Calculated properties

compound & symmetry & theory & result \\
\hline
BaPtAl3 & I4mm & HSE06 hybrid DFT & theoretical E_gap 0.0 eV \\
AgSn2 & R-3m & DFT (PBEsol) & cell volume per atom 25 Å³ per atom \\